DFT results

According to r²SCAN, InPt₃ (I4/mmm) has a density of states N(E) averaged over approximately EF ± 0.2 eV of 0.626 states/eV per atom. According to PBEsol, β-Sn (I41/amd) (+1.2% biaxial strain in the (100) plane) has a density of states N(E) averaged over approximately EF ± 0.2 eV of 0.466 states/eV per atom, a Fermi velocity averaged over the Fermi surface of 12.72 10⁵ m/s, a direction-averaged Drude plasma frequency of 9.095 eV, an orientation-averaged ρλ product of 8.338 10⁻¹⁶ Ω m², a ΔE vs. the undeformed cell of 0.026 meV atom⁻¹ and a ⟨σ∥⟩ (tension positive) of 0.287 GPa. According to PBEsol, Mo2Ti3Mn (R-3m) has a density of states N(E) averaged over approximately EF ± 0.2 eV of 1.022 states/eV per atom, a shear modulus (VRH average) of 65.16 GPa, a Young's modulus E in the Hill approximation of 174.6 GPa, an elastic constant C11 of 264.4 GPa, an elastic constant C12 of 97.70 GPa and an elastic constant C13 of 165.2 GPa. According to LDA, ZnNiPtHf (F-43m) has a density of states N(E) averaged over approximately EF ± 0.2 eV of 0.575 states/eV per atom and a Fermi velocity averaged over the Fermi surface of 5.270 10⁵ m/s. At the HSE06+D3(BJ) level, Nb₂Se (P4/nmm) shows a density of states N(E) averaged over approximately EF ± 0.2 eV of 0.421 states/eV per atom. According to HSE12, Al₄N₂PSb (Pm) (+1% axial strain in the [001] direction) has a density of states N(E) averaged over approximately EF ± 0.2 eV of 0.092 states/eV per atom. At the vdW-DF3-opt2 level, Rh₃Ir (Cmmm) shows a density of states N(E) averaged over approximately EF ± 0.2 eV of 1.254 states/eV per atom and a Fermi velocity averaged over the Fermi surface of 5.148 10⁵ m/s. At the rVV10 level, Ga₂Na₂STe₃ (P3m1) shows a density of states N(E) averaged over approximately EF ± 0.2 eV of 0.948 states/eV per atom. According to PBEsol, Ir₂Zr₂Ca (I4/mmm) has a density of states N(E) averaged over approximately EF ± 0.2 eV of 0.709 states/eV per atom. At the LAK level, RhTa₃Hf₂ (R-3m) shows a density of states N(E) averaged over approximately EF ± 0.2 eV of 0.334 states/eV per atom. According to r²SCAN, SrMgCu2Hg2 (P-3m1) has a density of states N(E) averaged over approximately EF ± 0.2 eV of 0.401 states/eV per atom. At the LDA level, rhombohedral barium bismuthate shows a density of states N(E) averaged over approximately EF ± 0.2 eV of 0.070 states/eV per atom. According to vdW-DF-cx, Al₃PtRhRu (Amm2) (biaxial ε∥ = +1.5%, (001) plane) has a density of states N(E) averaged over approximately EF ± 0.2 eV of 0.232 states/eV per atom. According to MS0, GaNi₂Ti (P4/mmm) has a density of states N(E) averaged over approximately EF ± 0.2 eV of 0.709 states/eV per atom and a Fermi velocity averaged over the Fermi surface of 3.172 10⁵ m/s. According to revTPSS, AlMg₃ (Fm-3m) has a density of states N(E) averaged over approximately EF ± 0.2 eV of 0.388 states/eV per atom and a Fermi velocity averaged over the Fermi surface of 11.32 10⁵ m/s. At the r²SCAN level, MgNi₂IrB (P4/mmm) shows a density of states N(E) averaged over approximately EF ± 0.2 eV of 0.170 states/eV per atom. According to BLYP, Zn₇P (Fm-3m) has a density of states N(E) averaged over approximately EF ± 0.2 eV of 0.347 states/eV per atom. According to r²SCAN-L, SnV₂ (I4/mmm) (P = 3 GPa) has a density of states N(E) averaged over approximately EF ± 0.2 eV of 0.673 states/eV per atom and a Fermi velocity averaged over the Fermi surface of 3.181 10⁵ m/s. According to TPSS, SnTa₃ (Pm-3n) (-1.5% axial strain in the [111] direction) has a density of states N(E) averaged over approximately EF ± 0.2 eV of 1.124 states/eV per atom. According to PBEsol, MnCo (Pm-3m) has a density of states N(E) averaged over approximately EF ± 0.2 eV of 0.899 states/eV per atom, a Fermi velocity averaged over the Fermi surface of 3.136 10⁵ m/s, a spin polarisation of the electronic states near the Fermi level of 81.46 % and a maximum atom-resolved spin moment of 2.713 μ_B. At the PBEsol level, ZnAg₂AsS₄ (I-42m) shows a density of states N(E) averaged over approximately EF ± 0.2 eV of 0.333 states/eV per atom, a shear modulus (VRH average) of 8.29 GPa, a Young's modulus E in the Hill approximation of 23.88 GPa, an elastic constant C11 of 78.14 GPa, an elastic constant C12 of 57.93 GPa and an elastic constant C13 of 62.53 GPa. According to PBEsol, CuZr3N (Pmmm) has a density of states N(E) averaged over approximately EF ± 0.2 eV of 0.671 states/eV per atom, a direction-averaged Drude plasma frequency of 3.983 eV and an orientation-averaged ρλ product of 12.68 10⁻¹⁶ Ω m². According to PBEsol+SOC, TaYSbO (P4/nmm) has a density of states N(E) averaged over approximately EF ± 0.2 eV of 0.525 states/eV per atom. At the WC level, Ti₂TaHfN₄ (I4/mmm) shows a density of states N(E) averaged over approximately EF ± 0.2 eV of 0.422 states/eV per atom.